Simulation summary

* hexagonal boron nitride, at 1 GPa: rev-vdW-DF2 minimum optical phonon frequency ω_min at the Γ point (imaginary modes negative) 41.06 cm-1
* orthorhombic perovskite rubidium niobate: GW (G0W0@PBEsol) calculated smallest valence-to-conduction band gap at the same k-point 4.763 eV
* Ba2TiRuO6 (P4/mmm), -1.5% biaxial strain in the (001) plane: DFT (LDA) density of states within about 0.2 eV of the Fermi energy 0.364 states/eV per atom
* orthorhombic potassium tetrafluorocobaltate(II) (Fmmm, orthorhombic): PBE+U largest atomic spin magnetic moment 2.719 Bohr magnetons
* orthorhombic Ag1 As2 Cu1 S2 (Pmn2_1, orthorhombic), +1% biaxial strain in the (001) plane: MACE-MPA-0 (machine-learned potential) volume 22.2 Å³/atom
* Mn2ZnCoGe2 (P-6m2): optB88-vdW density of states within about 0.2 eV of the Fermi energy 0.580 states/eV per atom, spin polarization around the Fermi energy -0.66 %, largest atomic spin magnetic moment 2.556 Bohr magnetons
* tetragonal barium iron tantalate (P4/mmm, tetragonal), +1.5% shear strain between [001] and [110]: DFT (PBE) density of states within about 0.2 eV of the Fermi energy 0.243 states/eV per atom, spin polarization around the Fermi energy -43.81 %, largest atomic spin magnetic moment 3.898 Bohr magnetons
* 1T-tin diselenide, -0.75% uniaxial strain along [1-100]: PBE+D3(BJ) (remark: without LO-TO splitting) highest Γ-point phonon frequency 242 cm-1